DFT results

Ti8ON3 (Immm), partner: Cu(111) by r2SCAN+rVV10 → work of adhesion to Cu(111) by r2SCAN+rVV10 3.38 J/m²
Ni2PtSi (I4/mcm) by r2SCAN+rVV10 → work of adhesion to Cu(111) by r2SCAN+rVV10 3.77 J/m², energy of the interface with Cu(111) by r2SCAN+rVV10 0.31 J/m², wetting ratio with Cu(111) by r2SCAN+rVV10 1.011
orthorhombic NiGe (Pnma) by r2SCAN+rVV10 → work of adhesion to Cu(111) by r2SCAN+rVV10 2.53 J/m²
Sc3Ga4 (Immm), partner: Cu(111), face: (1 0 0) by r2SCAN+rVV10 → work of adhesion to Cu(111) by r2SCAN+rVV10 2.68 J/m², wetting ratio with Cu(111) by r2SCAN+rVV10 0.72, energy of the interface with Cu(111) by r2SCAN+rVV10 0.73 J/m²
LaPtGe2 (Cmcm), partner: Cu(111), face: (1 1 0) by r2SCAN+rVV10 → work of adhesion to Cu(111) by r2SCAN+rVV10 1.95 J/m², wetting ratio with Cu(111) by r2SCAN+rVV10 0.52, energy of the interface with Cu(111) by r2SCAN+rVV10 1.24 J/m²
ZrNi2Si3 (I4/mmm) by r2SCAN+rVV10 → work of adhesion to Cu(111) by r2SCAN+rVV10 3.55 J/m², energy of the interface with Cu(111) by r2SCAN+rVV10 0.59 J/m², wetting ratio with Cu(111) by r2SCAN+rVV10 0.95
Pt2PdSi (Cmcm) by r2SCAN+rVV10 → work of adhesion to Cu(111) by r2SCAN+rVV10 3.17 J/m², energy of the interface with Cu(111) by r2SCAN+rVV10 0.52 J/m², wetting ratio with Cu(111) by r2SCAN+rVV10 0.851